{"formula": "Y3PdAg2", "sg": "P4/mmm", "case": "(110) surface, 10.0 Å film", "xc": "optB86b-vdW", "remark": "doubtful: it includes the strain energy of another functional's geometry", "E_surf [J/m2]": 1.2}
{"formula": "(110)-oriented ScNbO4 surface", "sg": "C2/m", "case": "t_film = 3.7 Å", "xc": "r2SCAN", "E_surf [J/m2]": 0.7}
{"formula": "(100)-oriented Hf5TiN5 surface", "sg": "C2/m", "case": "t_film = 9.4 Å", "xc": "optB88-vdW", "remark": "doubtful: it includes the strain energy of another functional's geometry", "E_surf [J/m2]": 3.1}
{"formula": "(100)-oriented PtZn3 surface", "sg": "I4/mmm", "case": "t_film = 5.6 Å", "xc": "r2SCAN", "E_surf [J/m2]": 1.5}
{"formula": "(110)-oriented GaAl2P3 surface", "sg": "C222_1", "case": "t_film = 10.4 Å", "xc": "PBEsol", "E_surf [J/m2]": 1.5}
{"formula": "(100)-oriented Nb4CrN5 surface", "sg": "I4/m", "case": "t_film = 3.4 Å", "xc": "MACE-MPA-0 (machine-learned potential)", "E_surf [J/m2]": 1.4}
{"formula": "Mg2RuH6", "sg": "Fm-3m", "case": "(111) surface, 3.8 Å film", "xc": "HSE06", "E_surf [J/m2]": 0.5}
{"formula": "(010)-oriented Bi2S2Se surface", "sg": "Immm", "case": "t_film = 5.5 Å", "xc": "HSE06", "E_surf [J/m2]": 0.1}
{"formula": "(11-20)-oriented BaZrNb2O8 surface", "sg": "P-3m1", "case": "t_film = 8.8 Å", "xc": "r2SCAN", "E_surf [J/m2]": 2.2}
{"formula": "GeSi2O6", "sg": "C2/c", "case": "(001) surface, 9.0 Å film", "xc": "PBEsol", "E_surf [J/m2]": 1.8}
{"formula": "(11-20)-oriented Au2SnSb surface", "sg": "R3m", "case": "t_film = 6.2 Å", "xc": "MACE-MPA-0 (machine-learned potential)", "E_surf [J/m2]": 0.4}
{"formula": "(10-11)-oriented Ca4Au2Ge surface", "sg": "R-3m", "case": "t_film = 12.9 Å", "xc": "PBEsol", "E_surf [J/m2]": 0.8}
{"formula": "Mg4Pt2InAl", "sg": "P-6m2", "case": "(11-20) surface, 6.7 Å film", "xc": "r2SCAN", "E_surf [J/m2]": 1.1}
{"formula": "(100)-oriented Mg2Sn5 surface", "sg": "P4/mbm", "case": "t_film = 10.4 Å", "xc": "LDA", "remark": "doubtful: it includes the strain energy of another functional's geometry", "E_surf [J/m2]": 0.6}
{"formula": "(101)-oriented CsPbCl2Br surface", "sg": "P4/mbm", "case": "t_film = 9.4 Å", "xc": "r2SCAN+D3(BJ)", "remark": "doubtful: it includes the strain energy of another functional's geometry", "E_surf [J/m2]": 0.3}
{"formula": "(110)-oriented Ba2Zr3O8 surface", "sg": "C2/m", "case": "t_film = 17.2 Å", "xc": "r2SCAN+rVV10", "E_surf [J/m2]": 1.0}
{"formula": "(100)-oriented TaVO5 surface", "sg": "P4/n", "case": "t_film = 10.2 Å", "xc": "WC", "remark": "doubtful: it includes the strain energy of another functional's geometry", "E_surf [J/m2]": 0.8}
{"formula": "(010)-oriented V3Mo surface", "sg": "Cmcm", "case": "t_film = 16.8 Å", "xc": "HSE06", "remark": "doubtful: it includes the strain energy of another functional's geometry", "E_surf [J/m2]": 2.8}
{"formula": "(110)-oriented Sc2InAlN4 surface", "sg": "P4mm", "case": "t_film = 6.7 Å", "xc": "r2SCAN+D3(BJ)", "E_surf [J/m2]": 1.3}
{"formula": "V5Cr4Zn", "sg": "P4/mmm", "case": "(110) surface, 4.1 Å film", "xc": "r2SCAN", "E_surf [J/m2]": 2.8}
{"formula": "(110)-oriented LiTaCoAl surface", "sg": "F-43m", "case": "t_film = 16.6 Å", "xc": "LDA", "remark": "doubtful: it includes the strain energy of another functional's geometry", "E_surf [J/m2]": 2.5}
{"formula": "(001)-oriented Ca2Pd2In3 surface", "sg": "C2/m", "case": "t_film = 13.6 Å", "xc": "r2SCAN", "E_surf [J/m2]": 1.1}
{"formula": "MnRh5Cu2", "sg": "I4/mmm", "case": "(100) surface, 5.6 Å film", "xc": "PET-OMat-S (machine-learned potential)", "E_surf [J/m2]": 2.1}
{"formula": "(010)-oriented HfTi2N2 surface", "sg": "Immm", "case": "t_film = 8.2 Å", "xc": "HSE12s+SOC", "remark": "doubtful: it includes the strain energy of another functional's geometry", "E_surf [J/m2]": 2.0}